Calculations on cobalt-zirconium metallic glass (87 at.% Co and 13 at.% Zr) with DFT-r2SCAN (remark: a learned potential made the glass; some cells are partly ordered) yield a density of 8.50 g/cm³.

With r2SCAN+rVV10, we obtain for amorphous Ta50Zr30La20 oxide (remark: a learned potential made the glass) a density of 6.991 g/cm³, a Young's modulus of 103.633 GPa, a mean coordination of the cations of 6.376, a mean bond length of 2.157 Å and a formation energy of -3.377 eV/atom.

Calculations on iron-tantalum-boron metallic glass (71 at.% Fe, 12 at.% Ta and 17 at.% B) with DFT-r2SCAN (remark: a learned potential made the glass) yield a density of 9.160 g/cm³, a mean coordination of 12.14, a mean bond length of 2.534 Å and a formation energy of 0.040 eV/atom.

Calculations on amorphous germanium-arsenic-tellurium-selenium (35 at.% Ge, 24 at.% As, 28 at.% Te and 13 at.% Se) with r2SCAN+rVV10 (remark: a learned potential made the glass) yield a density of 5.095 g/cm³, a Young's modulus of 27.865 GPa, a mean coordination of 2.930, a mean bond length of 2.544 Å and a formation energy of 0.024 eV/atom.